Computed values

compound; case; functional; remark; spring constant for stretching between boron and the closest aluminum atom [eV/Å²]; B–Al stretching force constant for the 2nd to 3rd nearest Al atoms [eV/Å²]; bond-stretching force constant k between B and its 4th closest Al atom [eV/Å²]
zinc-blende AlP; B at the P position, charge-neutral, N↑ − N↓ = 2; hybrid DFT (HSE06); "rough, as its electronic state depends on the k-points; rough, as an atom is too loosely held to be harmonic"; 3.8; 3.1; 1.5